Simulation summary

Crystal & Space group & Case & Method & Result \\
\hline
AsSe & Fm-3m & on the lattice of AsTe & MACE-MPA-0 (machine-learned potential) & longitudinal sound velocity v$_l$ (polycrystalline) 3.468 km/s; polycrystalline transverse sound velocity 2.113 km/s; Debye temperature derived from elastic moduli 235.0 K \\
orthorhombic La$_3$MnO$_6$ & Cmc2$_1$ & - & r²SCAN & magnetic moment 0.40 μB/atom \\